Simulation summary

With r²SCAN+U+rVV10, we obtain for dittmarite-type NH₄CoPO₄·H₂O a mean Bader charge (N) of -1.22 e, a mean Bader charge (H) of 0.55 e, a mean Bader charge (Co) of 1.46 e, a mean Bader charge (P) of 3.86 e and a mean Bader charge (O) of -1.48 e.